First-principles data

## aqueous species In(NH2OH)(OH)(H2O)4²⁺, octahedral, singlet, ligand bound by 1 O on N, protonated at amine N; ligand, in any protonation state: hydroxylamine
B3LYP-D4/C-PCM with 12 explicit outer waters results
mean bond length from In to the ligand's O on N: 2.200 Å
average In–O distance to the hydroxo ligands: 2.100 Å
average indium–water bond length: 2.227 Å
number of hydrogen bonds accepted from the solute by outer-shell water molecules: 10
hydrogen-bond number N_HB (donor: outer waters, acceptor: solute): 2